DFT results

The reaction SiH4 → SiH3* + H* on dried amorphous SiO2, with strained, exposed Si and 1.4 free OH per nm² (1.45 nm² cell) was studied in r²SCAN+rVV10 (remark: this method missed its lab check on barriers; one patch of a glass that a learned potential made; the slab has a lower form), where its activation barrier relative to the adsorbed state equals 0.35 eV and its ΔETS (vs. separated reactants) equals 0.04 eV.